Simulation summary

Within DFT (r2SCAN), NiPt3Zn4 in P2/m is found to have an energy of formation of -0.5 eV/atom.